DFT results

Compound & System & Theory & Remark & Result \\
\hline
alpha-cristobalite SiO₂(101) with a surface Cl concentration of 4.9 atoms nm⁻² & reaction Mo(PhEt)2 → Mo(PhEt)* + PhEt (Mo(PhEt)2 = bis(ethylbenzene)molybdenum), surface cell area 1.63 nm² & HSE06-D3(BJ)//r2SCAN+rVV10 & r2SCAN+rVV10 missed its lab check on barriers; a higher saddle may lie on the way; a lower path may exist & surface reaction barrier starting from the adsorbed state 2.53 eV; saddle-point energy relative to the isolated reactants 1.79 eV \\
amorphous HfO2 with 6.7 OH per nm² & reaction O-H* + Si2H6 → O-SiH3* + SiH4, 1.19 nm² cell & r2SCAN+rVV10 & this method missed its lab check on barriers; one patch of a glass that a learned potential made & surface reaction barrier starting from the adsorbed state 0.94 eV; saddle-point energy relative to the isolated reactants 0.34 eV \\
TiN(111) capped with a complete NH layer in place of the next N layer & reaction N-H* + HfCp(NMe2)3 → N-Hf(C5H5)(NMe2)2* + HNMe2 (HfCp(NMe2)3 = (cyclopentadienyl)tris(dimethylamido)hafnium), surface cell area 0.93 nm² & r2SCAN+rVV10 & this method missed its lab check on barriers; a higher saddle may lie on the way; crowded by its periodic images; the saddle covers only part of the step & surface reaction barrier starting from the adsorbed state 1.61 eV; saddle-point energy relative to the isolated reactants 0.66 eV \\
amorphous Si₃N₄ with 4.3 NH₂ and 4.3 NH per 100 Å² of surface & reaction N-H* + MoCl5 → N-MoCl4* + HCl at a full inhibitor layer of butyltrihydroxysilane (bound by Si(nBu)(OH)3 + NH2* → SiC4H11O3* + NH3; 3.4 per nm²), surface cell area 1.16 nm² & optB88-vdW//r2SCAN+rVV10 & not checked against measurements; a higher saddle may lie on the way; from a constrained structure, not a true saddle; its edge-sharing tetrahedra may be unusually reactive; its electronic state is in doubt; one patch of a glass that a learned potential made; the slab has a lower form & surface reaction barrier starting from the adsorbed state 3.07 eV \\